Task: estimate the GGA-PBEsol result for TiTaNbC3 (space group I4mm).
Answer: near-Fermi-level density of states (DOS, window half-width ≈ 0.2 eV) 0.322 states/eV per atom

Q: What does GGA-PBEsol give for HfCo3C2 (space group #191)?
A: The near-Fermi-level density of states (DOS, window half-width ≈ 0.2 eV) is 0.651 states/eV per atom.

Q: What does GGA-PBEsol give for RuPbS4 (space group #65) (at 2.5 GPa)?
A: The near-Fermi-level density of states (DOS, window half-width ≈ 0.2 eV) is 0.914 states/eV per atom.

Task: estimate the r2SCAN meta-GGA result for indium monotelluride (space group #225) (-0.5% biaxial strain in the (001) plane).
Answer: near-Fermi-level density of states (DOS, window half-width ≈ 0.2 eV) 0.464 states/eV per atom, strain energy Es 0.344 meV per atom and average in-plane stress (tensile positive) -0.325 GPa

Q: What does WC give for Pt2Ni2SiGe3 (space group Pm) (+3% biaxial strain in the (010) plane)?
A: The near-Fermi-level density of states (DOS, window half-width ≈ 0.2 eV) is 0.332 states/eV per atom.

Task: estimate the BLYP result for MgAl2CGe (space group #156) (at 1.5 GPa).
Answer: near-Fermi-level density of states (DOS, window half-width ≈ 0.2 eV) 0.156 states/eV per atom

Q: What does DFT-LDA give for ScVC2 (space group #166) (-0.75% biaxial strain in the (0001) plane)?
A: The near-Fermi-level density of states (DOS, window half-width ≈ 0.2 eV) is 0.213 states/eV per atom, the ⟨vF⟩ is 4.107 10⁵ m/s, the strain energy Es is 1.774 meV per atom and the average in-plane stress (tensile positive) is -3.676 GPa.

Q: What does r2SCAN meta-GGA give for epsilon-zirconium dihydride?
A: The near-Fermi-level density of states (DOS, window half-width ≈ 0.2 eV) is 0.200 states/eV per atom and the ⟨vF⟩ is 4.486 10⁵ m/s.

Q: What does LAK give for Ti2GaAl (space group #47)?
A: The near-Fermi-level density of states (DOS, window half-width ≈ 0.2 eV) is 0.685 states/eV per atom.

Task: estimate the GGA-PBEsol result for trichromium silicide (space group #223).
Answer: near-Fermi-level density of states (DOS, window half-width ≈ 0.2 eV) 0.690 states/eV per atom

Task: estimate the RPBE result for Mn3Sn (space group P63/mmc) (spins ferromagnetic) (remark: doubtful).
Answer: near-Fermi-level density of states (DOS, window half-width ≈ 0.2 eV) 0.846 states/eV per atom and spin polarisation near the Fermi level 7.33 %

Q: What does revPBE give for Pb2FeNbO6 (space group #123) (+2.4% biaxial strain in the (001) plane) (remark: not the ground state)?
A: The near-Fermi-level density of states (DOS, window half-width ≈ 0.2 eV) is 0.239 states/eV per atom, the spin polarisation near the Fermi level is -34.76 % and the highest spin moment of any atom is 3.489 μ_B.
When unstrained PbFe0.5Nb0.5O3 (alloy, rhombohedral perovskite, R3) is measured, the ordered moment is 0.8 μB (polycrystal, for Fe, 77 K, neutron diffraction).

Q: What does GGA-PBE give for AgAuSn (space group #107)?
A: The near-Fermi-level density of states (DOS, window half-width ≈ 0.2 eV) is 0.270 states/eV per atom.

Q: What does GGA-PBEsol give for ZrZnP (space group P-62m)?
A: The near-Fermi-level density of states (DOS, window half-width ≈ 0.2 eV) is 0.572 states/eV per atom.

Q: What does GGA-PBEsol give for Mn6O (space group #162) (+1.5% uniaxial strain along [0001], other dimensions held)?
A: The near-Fermi-level density of states (DOS, window half-width ≈ 0.2 eV) is 1.207 states/eV per atom, the strain energy Es is 3.312 meV per atom and the stress along the uniaxial loading direction (positive for tension) is 6.889 GPa.

Task: estimate the SCAN result for Ta3GeS4O (space group #187).
Answer: near-Fermi-level density of states (DOS, window half-width ≈ 0.2 eV) 0.322 states/eV per atom

Q: What does GGA-PBEsol give for copper?
A: The near-Fermi-level density of states (DOS, window half-width ≈ 0.2 eV) is 0.311 states/eV per atom and the ⟨vF⟩ is 10.68 10⁵ m/s.

Q: What does rev-vdW-DF2 give for ScTaBi2Cl2 (space group P2/m)?
A: The near-Fermi-level density of states (DOS, window half-width ≈ 0.2 eV) is 0.465 states/eV per atom.

Q: What does DFT-LDA give for NaAg2 (space group Fd-3m)?
A: The near-Fermi-level density of states (DOS, window half-width ≈ 0.2 eV) is 0.290 states/eV per atom.

Task: estimate the r2SCAN meta-GGA result for Ti3CrCN3 (space group Cm) (-1% uniaxial strain along [001]).
Answer: near-Fermi-level density of states (DOS, window half-width ≈ 0.2 eV) 0.291 states/eV per atom, spin polarisation near the Fermi level -35.65 %, highest spin moment of any atom 2.059 μ_B, strain energy Es 1.404 meV per atom and stress along the uniaxial loading direction (positive for tension) -4.868 GPa

Q: What does GGA-PBEsol give for Co2OTe (space group P3m1) (+3.6% uniaxial strain along [11-20])?
A: The near-Fermi-level density of states (DOS, window half-width ≈ 0.2 eV) is 0.743 states/eV per atom, the ⟨vF⟩ is 1.813 10⁵ m/s, the spin polarisation near the Fermi level is -29.42 %, the highest spin moment of any atom is 2.057 μ_B, the strain energy Es is 3.905 meV per atom and the stress along the uniaxial loading direction (positive for tension) is 2.421 GPa.

Task: estimate the GGA-PBE result for V2Ti2CN (space group #6).
Answer: near-Fermi-level density of states (DOS, window half-width ≈ 0.2 eV) 0.589 states/eV per atom

Task: estimate the WC result for HfTiGe2 (space group Amm2).
Answer: near-Fermi-level density of states (DOS, window half-width ≈ 0.2 eV) 0.444 states/eV per atom and ⟨vF⟩ 4.075 10⁵ m/s

Task: estimate the r2SCAN meta-GGA result for Pd6GeSi2 (space group #174) (+1% uniaxial strain along [0001]) (remark: doubtful: the k-mesh, or the interpolation on it, may be too coarse).
Answer: near-Fermi-level density of states (DOS, window half-width ≈ 0.2 eV) 0.205 states/eV per atom